Calculated properties

Task: estimate the r²SCAN result for an O atom (bonded to 1 In and 2 Ga; 2.63 Å from the defect) at interstitial H (charge -1; as H on metal; nearest metals In at 1.8 Å, In at 2.0 Å, Ga at 2.8 Å, Ga at 2.8 Å and In at 3.2 Å) in amorphous In-Ga oxide (In:Ga = 1:5) (remark: not checked against measurements; a learned potential made the glass; usually not the lowest form at this charge; includes a lasting rearrangement of the glass; without the cell's charged background, about 0.2 eV higher per unit of positive charge; with the core hole its sign may differ).
Answer: initial-state contribution to the O 1s binding energy shift from the average over O atoms in the defect-free film 0.25 eV and O 1s binding energy shift in the initial-state approximation, relative to the same atom without the defect 0.12 eV